Computed values

Within LDA, cubic SrZrO3 (Pm-3m) (remark: doubtful) is found to have a directional harmonic mean hole mass ⟨1/mh*⟩⁻¹ of 1.211 mₑ.